{"compound": "NbCoSi", "space_group": "Pnma, #62", "method": "r2SCAN", "volume [Å³/atom]": 13.2}
{"compound": "LaRhGa2", "space_group": "Cmmm", "method": "r2SCAN", "volume [Å³/atom]": 20.8}
{"compound": "YNiSi2", "space_group": "Cmcm", "method": "r2SCAN", "volume [Å³/atom]": 16.1}
{"compound": "ordered Mn5Ge1.5Si1.5", "space_group": "P-62m, #189", "method": "r2SCAN", "volume [Å³/atom]": 13.3}
{"compound": "HgPu2Br6", "space_group": "C2/m, #12", "method": "r²SCAN+rVV10", "volume [Å³/atom]": 38.8}
{"compound": "BaPd2In9", "space_group": "P6/mmm, #191", "method": "r2SCAN", "volume [Å³/atom]": 25.6}
{"compound": "Mn2MoSe4", "space_group": "P1", "method": "r2SCAN", "volume [Å³/atom]": 22.1}
{"compound": "Ba6P2NSe", "space_group": "P2_1/c, #14", "method": "r²SCAN+rVV10", "volume [Å³/atom]": 34.1}